Calculated properties

Formula	Symmetry	Theory	Remark	Result
GeSi$_{9}$	I-4	GFN1-xTB (tight binding)	-	hole mass (harmonic mean over directions) 0.281 m_e; shear modulus (Hill average) 45.46 GPa; Young's modulus (Hill average) 115.2 GPa; elastic constant C11 134.8 GPa; elastic constant C12 52.05 GPa
cubic perovskite lead zirconium oxide	-	revPBE	doubtful	hole mass (harmonic mean over directions) 1.663 m_e